Relaxed structures from a DFT study of Al(CH3)2Cl adsorbed on Al/Ni-terminated NiAl(110) precovered with 7.5 Cl per nm²

They can include metastable forms and reference structures, such as a clean host or a free molecule. Learned potentials proposed many of the starting structures, and made any amorphous part.

A slab (Al33C2Cl8H6Ni32), relaxed in rev-vdW-DF2 with the first 32 atoms held:
81
Lattice="9.9787 0 0 -3.3262 9.408 0 0 0 27.5" pbc="T T F"
Ni 0 0 6
Al 2.495 0 6
Ni 4.989 0 6
Al 7.484 0 6
Al -0.832 2.352 6
Ni 1.663 2.352 6
Al 4.158 2.352 6
Ni 6.652 2.352 6
Ni -1.663 4.704 6
Al 0.832 4.704 6
Ni 3.326 4.704 6
Al 5.821 4.704 6
Al -2.495 7.056 6
Ni 0 7.056 6
Al 2.495 7.056 6
Ni 4.989 7.056 6
Al 0.832 1.176 8.037
Ni 3.326 1.176 8.037
Al 5.821 1.176 8.037
Ni 8.316 1.176 8.037
Ni 0 3.528 8.037
Al 2.495 3.528 8.037
Ni 4.989 3.528 8.037
Al 7.484 3.528 8.037
Al -0.832 5.88 8.037
Ni 1.663 5.88 8.037
Al 4.158 5.88 8.037
Ni 6.653 5.88 8.037
Ni -1.663 8.232 8.037
Al 0.832 8.232 8.037
Ni 3.326 8.232 8.037
Al 5.821 8.232 8.037
Al 7.484 0.003 10.021
Al -0.821 2.345 10.009
Al 4.175 2.365 10.027
Al 0.841 4.7 10.006
Al 5.824 4.695 10.01
Al -2.49 7.054 10.002
Al 2.493 7.054 10.012
Ni 4.965 7.071 10.05
Al -0.838 9.395 10.03
Ni 4.971 0 10.135
Ni 6.677 2.349 10.128
Ni 1.668 2.354 10.127
Ni 3.351 4.702 10.127
Ni 8.314 4.705 10.103
Ni 0.015 7.04 10.131
Ni 6.655 9.389 10.137
Ni 3.386 1.152 11.899
Ni 8.286 1.219 11.914
Ni 0.051 3.498 11.896
Ni 1.627 5.9 11.897
Ni 6.656 5.88 11.903
Ni -1.73 8.195 11.927
Ni 3.392 8.175 11.916
Ni 5.023 3.574 11.957
Al 0.84 1.162 12.192
Al 5.83 1.163 12.175
Al 2.516 3.531 12.188
Al 7.497 3.54 12.194
Al -0.837 5.873 12.189
Al 4.199 5.883 12.171
Al 0.829 8.224 12.218
Al 5.824 8.192 12.193
Cl 9.162 0.433 13.989
Cl 2.418 1.811 13.97
Cl -0.878 4.173 13.987
Cl 2.631 5.338 13.961
Cl -0.699 7.698 14.02
Cl 2.519 8.91 13.975
Cl 5.766 2.984 14.149
H 6.476 6.048 14.506
H 5.063 6.703 15.387
C 6.018 6.168 15.51
H 6.696 6.816 16.09
Al 5.783 4.402 16.355
H 8.2 3.586 16.782
Cl 3.784 3.925 16.977
H 7.024 2.305 17.173
C 7.211 3.389 17.223
H 7.266 3.657 18.291

A slab (Al33C2Cl8H6Ni32), relaxed in rev-vdW-DF2 with the first 32 atoms held:
81
Lattice="9.9787 0 0 -3.3262 9.408 0 0 0 27.5" pbc="T T F"
Ni 0 0 6
Al 2.495 0 6
Ni 4.989 0 6
Al 7.484 0 6
Al -0.832 2.352 6
Ni 1.663 2.352 6
Al 4.158 2.352 6
Ni 6.652 2.352 6
Ni -1.663 4.704 6
Al 0.832 4.704 6
Ni 3.326 4.704 6
Al 5.821 4.704 6
Al -2.495 7.056 6
Ni 0 7.056 6
Al 2.495 7.056 6
Ni 4.989 7.056 6
Al 0.832 1.176 8.037
Ni 3.326 1.176 8.037
Al 5.821 1.176 8.037
Ni 8.316 1.176 8.037
Ni 0 3.528 8.037
Al 2.495 3.528 8.037
Ni 4.989 3.528 8.037
Al 7.484 3.528 8.037
Al -0.832 5.88 8.037
Ni 1.663 5.88 8.037
Al 4.158 5.88 8.037
Ni 6.653 5.88 8.037
Ni -1.663 8.232 8.037
Al 0.832 8.232 8.037
Ni 3.326 8.232 8.037
Al 5.821 8.232 8.037
Al 2.495 0 10.022
Al 7.484 0 10.017
Al -0.827 2.357 10.003
Al 4.178 2.372 10.035
Al 0.832 4.704 9.992
Al 7.464 7.036 10.034
Al 2.49 7.051 10.003
Ni 0.011 0 10.119
Ni 4.979 0.001 10.119
Ni 1.663 2.36 10.112
Ni 6.667 2.355 10.105
Ni 3.341 4.692 10.111
Al 5.821 4.704 10.063
Ni 8.301 4.716 10.111
Ni 0 7.048 10.112
Ni 4.974 7.054 10.105
Ni 3.386 1.174 11.904
Ni 8.273 1.243 11.909
Ni 0.048 3.519 11.882
Ni 1.615 5.889 11.882
Ni -1.723 8.235 11.904
Ni 3.369 8.166 11.909
Ni 5.036 3.518 12.044
Ni 6.605 5.891 12.043
Al 5.833 1.152 12.145
Al 7.5 3.546 12.146
Al 4.141 5.862 12.146
Al 5.808 8.257 12.145
Al 0.828 1.181 12.176
Al 2.5 3.523 12.159
Al -0.837 5.886 12.159
Al 0.835 8.227 12.175
Cl 9.112 0.433 13.972
Cl 2.314 1.75 13.978
Cl -0.932 4.084 13.961
Cl 2.595 5.325 13.962
Cl -0.651 7.658 13.978
Cl 2.53 8.976 13.972
Cl 5.332 3.087 14.423
Cl 6.309 6.327 14.42
Al 5.821 4.708 16.004
H 7.879 3.222 16.548
H 3.763 6.196 16.542
C 7.445 4.151 16.948
H 3.414 4.498 16.92
H 8.23 4.923 16.911
C 4.198 5.271 16.948
H 7.206 3.977 18.009
H 4.441 5.454 18.007

A slab (Al33C2Cl8H6Ni32), relaxed in rev-vdW-DF2 with the first 32 atoms held:
81
Lattice="9.9787 0 0 -3.3262 9.408 0 0 0 27.5" pbc="T T F"
Ni 0 0 6
Al 2.495 0 6
Ni 4.989 0 6
Al 7.484 0 6
Al -0.832 2.352 6
Ni 1.663 2.352 6
Al 4.158 2.352 6
Ni 6.652 2.352 6
Ni -1.663 4.704 6
Al 0.832 4.704 6
Ni 3.326 4.704 6
Al 5.821 4.704 6
Al -2.495 7.056 6
Ni 0 7.056 6
Al 2.495 7.056 6
Ni 4.989 7.056 6
Al 0.832 1.176 8.037
Ni 3.326 1.176 8.037
Al 5.821 1.176 8.037
Ni 8.316 1.176 8.037
Ni 0 3.528 8.037
Al 2.495 3.528 8.037
Ni 4.989 3.528 8.037
Al 7.484 3.528 8.037
Al -0.832 5.88 8.037
Ni 1.663 5.88 8.037
Al 4.158 5.88 8.037
Ni 6.653 5.88 8.037
Ni -1.663 8.232 8.037
Al 0.832 8.232 8.037
Ni 3.326 8.232 8.037
Al 5.821 8.232 8.037
Al 2.487 0.012 9.974
Al 9.146 2.348 9.99
Al 4.166 2.368 10.014
Al 0.843 4.714 10
Al 7.466 7.027 10.028
Al 2.507 7.076 10.005
Al 4.151 9.403 10.032
Ni 4.987 0.021 10.104
Ni 1.683 2.366 10.097
Ni 6.657 2.355 10.098
Ni 3.342 4.727 10.134
Al 5.809 4.694 10.052
Ni -0.011 7.054 10.099
Ni 6.617 9.373 10.138
Ni 8.311 4.667 10.151
Ni 4.983 7.043 10.213
Ni -1.618 8.223 11.84
Ni 3.348 1.177 11.887
Ni 8.387 1.167 11.898
Ni -0.021 3.568 11.855
Ni 1.756 5.873 11.872
Ni 3.37 8.196 11.931
Ni 4.981 3.474 12.035
Ni 6.566 5.887 11.958
Al 0.822 1.199 12.083
Al 0.873 8.216 12.112
Al 5.798 1.22 12.171
Al 2.559 3.511 12.179
Al 7.418 3.55 12.249
Al -0.825 5.882 12.175
Al 4.163 5.823 12.408
Al 5.819 8.232 12.362
Cl 2.178 0.161 13.728
Cl 8.006 2.113 13.941
Cl 1.023 3.315 13.916
Cl 0.747 6.567 13.89
Cl 2.525 9.122 13.941
Cl 7.674 5.6 13.956
Cl 5.887 8.428 14.533
Cl 3.929 5.618 14.712
Al 4.831 3.411 14.751
H 2.54 2.122 15.491
C 3.587 2.259 15.766
H 7.288 3.999 15.836
H 4.049 1.262 15.871
C 6.302 3.592 16.069
H 6.441 2.586 16.501
H 3.611 2.721 16.769
H 5.853 4.225 16.855

A slab (Al33C2Cl8H6Ni32), relaxed in rev-vdW-DF2 with the first 32 atoms held:
81
Lattice="9.9787 0 0 -3.3262 9.408 0 0 0 27.5" pbc="T T F"
Ni 0 0 6
Al 2.495 0 6
Ni 4.989 0 6
Al 7.484 0 6
Al -0.832 2.352 6
Ni 1.663 2.352 6
Al 4.158 2.352 6
Ni 6.652 2.352 6
Ni -1.663 4.704 6
Al 0.832 4.704 6
Ni 3.326 4.704 6
Al 5.821 4.704 6
Al -2.495 7.056 6
Ni 0 7.056 6
Al 2.495 7.056 6
Ni 4.989 7.056 6
Al 0.832 1.176 8.037
Ni 3.326 1.176 8.037
Al 5.821 1.176 8.037
Ni 8.316 1.176 8.037
Ni 0 3.528 8.037
Al 2.495 3.528 8.037
Ni 4.989 3.528 8.037
Al 7.484 3.528 8.037
Al -0.832 5.88 8.037
Ni 1.663 5.88 8.037
Al 4.158 5.88 8.037
Ni 6.653 5.88 8.037
Ni -1.663 8.232 8.037
Al 0.832 8.232 8.037
Ni 3.326 8.232 8.037
Al 5.821 8.232 8.037
Al 2.498 0.016 10.008
Al 4.164 2.344 10.021
Al -0.805 2.371 10.007
Al 0.848 4.724 10.026
Al 5.813 4.69 10.001
Al 2.468 7.027 10.043
Al 7.462 7.062 9.992
Al 4.146 9.395 10.011
Ni 9.962 0.016 10.122
Ni 6.662 2.335 10.116
Ni -1.638 4.718 10.088
Ni -0.035 7.082 10.062
Ni 1.649 9.401 10.141
Ni 1.702 2.389 10.153
Ni 3.322 4.698 10.172
Ni 4.955 7.02 10.152
Ni 6.6 5.904 11.848
Ni 3.277 1.201 11.943
Ni 8.319 1.214 11.868
Ni 0.02 3.612 11.915
Ni 4.915 3.572 11.898
Ni -1.627 8.196 11.869
Ni 3.268 8.178 11.904
Al 0.857 1.157 12.124
Al 7.457 3.572 12.105
Ni 1.611 5.848 12.061
Al 5.789 8.225 12.143
Al 5.811 1.184 12.172
Al -0.769 5.897 12.164
Al 0.834 8.156 12.222
Al 2.492 3.561 12.365
Al 4.104 5.902 12.37
Cl -0.339 2.23 13.8
Cl 7.722 5.371 13.848
Cl 3.885 9.374 13.801
Cl 5.858 2.862 13.896
Cl -2.722 8.56 13.931
Cl 3.816 0.229 13.993
Cl 4.688 6.14 14.472
Cl 2.582 3.518 14.689
Al 1.211 5.472 14.742
H 2.527 7.775 15.197
H -0.775 3.891 15.73
C 1.901 7.046 15.712
C -0.164 4.764 15.976
H 1.014 7.553 16.129
H -0.831 5.578 16.299
H 2.482 6.637 16.558
H 0.453 4.493 16.855

A slab (Al33C2Cl8H6Ni32), relaxed in rev-vdW-DF2 with the first 32 atoms held:
81
Lattice="9.9787 0 0 -3.3262 9.408 0 0 0 27.5" pbc="T T F"
Ni 0 0 6
Al 2.495 0 6
Ni 4.989 0 6
Al 7.484 0 6
Al -0.832 2.352 6
Ni 1.663 2.352 6
Al 4.158 2.352 6
Ni 6.652 2.352 6
Ni -1.663 4.704 6
Al 0.832 4.704 6
Ni 3.326 4.704 6
Al 5.821 4.704 6
Al -2.495 7.056 6
Ni 0 7.056 6
Al 2.495 7.056 6
Ni 4.989 7.056 6
Al 0.832 1.176 8.037
Ni 3.326 1.176 8.037
Al 5.821 1.176 8.037
Ni 8.316 1.176 8.037
Ni 0 3.528 8.037
Al 2.495 3.528 8.037
Ni 4.989 3.528 8.037
Al 7.484 3.528 8.037
Al -0.832 5.88 8.037
Ni 1.663 5.88 8.037
Al 4.158 5.88 8.037
Ni 6.653 5.88 8.037
Ni -1.663 8.232 8.037
Al 0.832 8.232 8.037
Ni 3.326 8.232 8.037
Al 5.821 8.232 8.037
Al 7.492 0.011 9.997
Al 9.137 2.36 10.028
Al 0.836 4.686 10.019
Al 5.806 4.684 10.023
Al 2.483 7.04 10.01
Al -2.486 7.074 9.974
Ni 0.024 0.038 10.142
Al 2.517 0.022 10.066
Ni 5.003 0.011 10.116
Ni 1.636 2.313 10.142
Ni 6.624 2.347 10.112
Al 4.143 2.352 10.088
Ni -1.65 4.72 10.088
Ni 3.321 4.698 10.085
Ni -0.001 7.038 10.111
Ni 5 7.059 10.077
Ni 6.668 5.888 11.842
Ni 8.327 1.151 11.906
Ni 0.081 3.469 11.948
Ni -1.667 8.227 11.899
Ni 3.275 8.258 11.852
Ni 1.71 5.806 11.952
Ni 3.338 1.177 12.114
Al 2.506 3.511 12.108
Al 7.494 3.54 12.089
Ni 4.999 3.577 12.062
Al 4.18 5.89 12.108
Al 0.819 8.222 12.123
Al 5.797 8.24 12.096
Al 5.793 1.191 12.168
Al -0.8 5.838 12.151
Al 0.83 1.136 12.394
Cl -2.296 6.919 13.771
Cl -1.018 3.998 13.918
Cl 4.359 7.463 13.913
Cl 7.148 1.285 13.977
Cl 1.053 6.811 13.977
Cl 3.739 0.875 14.423
Cl 5.201 4.036 14.376
Cl 0.422 0.829 14.53
H 1.731 3.874 14.782
Al 3.868 2.752 15.757
C 2.164 3.708 15.784
H 2.305 4.703 16.238
H 1.399 3.17 16.365
H 5.898 1.757 16.983
C 4.95 2.223 17.293
H 4.413 1.499 17.926
H 5.194 3.093 17.922

A slab (Al33C2Cl8H6Ni32), relaxed in rev-vdW-DF2 with the first 32 atoms held:
81
Lattice="9.9787 0 0 -3.3262 9.408 0 0 0 27.5" pbc="T T F"
Ni 0 0 6
Al 2.495 0 6
Ni 4.989 0 6
Al 7.484 0 6
Al -0.832 2.352 6
Ni 1.663 2.352 6
Al 4.158 2.352 6
Ni 6.652 2.352 6
Ni -1.663 4.704 6
Al 0.832 4.704 6
Ni 3.326 4.704 6
Al 5.821 4.704 6
Al -2.495 7.056 6
Ni 0 7.056 6
Al 2.495 7.056 6
Ni 4.989 7.056 6
Al 0.832 1.176 8.037
Ni 3.326 1.176 8.037
Al 5.821 1.176 8.037
Ni 8.316 1.176 8.037
Ni 0 3.528 8.037
Al 2.495 3.528 8.037
Ni 4.989 3.528 8.037
Al 7.484 3.528 8.037
Al -0.832 5.88 8.037
Ni 1.663 5.88 8.037
Al 4.158 5.88 8.037
Ni 6.653 5.88 8.037
Ni -1.663 8.232 8.037
Al 0.832 8.232 8.037
Ni 3.326 8.232 8.037
Al 5.821 8.232 8.037
Al 4.161 2.356 10.025
Al 9.144 2.356 10.007
Al 0.858 4.72 10.036
Al 5.829 4.697 10.008
Al 2.481 7.039 10.041
Al -2.481 7.065 9.978
Al -0.839 9.394 10.011
Al 4.146 9.398 10.017
Ni 6.651 2.333 10.131
Ni 1.657 2.356 10.112
Ni -1.646 4.711 10.084
Ni 3.354 4.717 10.133
Ni 0.027 7.047 10.139
Ni 4.96 7.052 10.088
Ni -3.324 9.404 10.098
Ni 1.646 9.404 10.145
Ni 6.694 5.916 11.849
Ni 3.348 1.12 11.884
Ni 8.273 1.205 11.885
Ni 0.04 3.512 11.9
Ni 4.952 3.612 11.937
Ni -1.722 8.209 11.911
Ni 3.364 8.161 11.929
Ni 1.72 5.848 12.039
Al 7.46 3.546 12.149
Al 5.828 8.237 12.126
Al 0.825 1.165 12.161
Al 5.812 1.176 12.217
Al 2.501 3.503 12.154
Al -0.828 5.869 12.159
Al 0.83 8.22 12.219
Al 4.234 5.901 12.272
Cl 9.17 0.445 13.973
Cl 2.431 1.871 13.97
Cl 5.749 2.813 13.984
Cl -1.083 4.098 13.963
Cl -0.782 7.665 14.002
Cl 2.472 8.867 13.984
Cl 1.793 5.477 14.43
Cl 5.101 6.19 14.555
Al 3.38 5.803 16.073
H 3.833 3.253 16.183
H 3.639 8.298 16.717
C 3.713 4.069 16.909
H 1.969 7.763 16.979
C 3.023 7.454 17.062
H 4.63 4.11 17.52
H 2.885 3.798 17.584
H 3.238 7.299 18.131

A slab (Al32Cl7Ni32), relaxed in rev-vdW-DF2 with the first 32 atoms held:
71
Lattice="9.9787 0 0 -3.3262 9.408 0 0 0 27.5" pbc="T T F"
Ni 0 0 6
Al 2.495 0 6
Ni 4.989 0 6
Al 7.484 0 6
Al -0.832 2.352 6
Ni 1.663 2.352 6
Al 4.158 2.352 6
Ni 6.652 2.352 6
Ni -1.663 4.704 6
Al 0.832 4.704 6
Ni 3.326 4.704 6
Al 5.821 4.704 6
Al -2.495 7.056 6
Ni 0 7.056 6
Al 2.495 7.056 6
Ni 4.989 7.056 6
Al 0.832 1.176 8.037
Ni 3.326 1.176 8.037
Al 5.821 1.176 8.037
Ni 8.316 1.176 8.037
Ni 0 3.528 8.037
Al 2.495 3.528 8.037
Ni 4.989 3.528 8.037
Al 7.484 3.528 8.037
Al -0.832 5.88 8.037
Ni 1.663 5.88 8.037
Al 4.158 5.88 8.037
Ni 6.653 5.88 8.037
Ni -1.663 8.232 8.037
Al 0.832 8.232 8.037
Ni 3.326 8.232 8.037
Al 5.821 8.232 8.037
Al 2.487 0.006 9.99
Al 7.475 0.008 10.039
Al 9.148 2.343 10.01
Al 4.16 2.356 9.998
Al 0.832 4.714 10.014
Ni 3.299 4.712 10.038
Al 5.82 4.718 10.02
Al 7.476 7.037 10.046
Al 2.499 7.067 10.013
Ni 4.986 0.011 10.094
Ni 1.672 2.357 10.111
Ni 6.668 2.372 10.109
Ni -0.015 7.046 10.113
Ni 8.324 4.675 10.154
Ni 5.004 7.087 10.153
Ni 6.635 9.387 10.166
Ni 8.385 1.147 11.932
Ni 3.357 1.203 11.886
Ni 4.988 3.504 11.908
Ni -0.019 3.562 11.877
Ni 1.749 5.849 11.923
Ni -1.608 8.214 11.888
Ni 3.374 8.182 11.932
Ni 6.571 5.874 11.97
Al 4.155 5.829 12.128
Al 0.87 8.21 12.108
Al 0.839 1.204 12.154
Al 5.804 1.216 12.162
Al 2.566 3.52 12.191
Al -0.864 5.879 12.218
Al 7.467 3.541 12.256
Al 5.83 8.213 12.376
Cl 2.219 0.106 13.8
Cl 0.667 6.345 13.946
Cl 2.35 8.996 13.906
Cl 7.727 2.019 13.988
Cl 1.01 3.101 13.962
Cl 7.503 5.319 14.023
Cl 5.764 8.245 14.56
